Calculated properties

We ran r2SCAN+rVV10 shifted to the HSE06 gap on Tl2YGaCl6 (R-3) and found that its long-wavelength refractive index is 1.95, its ε∞ is 3.80, its index of refraction n for 589 nm light is 2.01, its long-wavelength birefringence is 0.043, its 589 nm birefringence is 0.045 and its Vd is 22.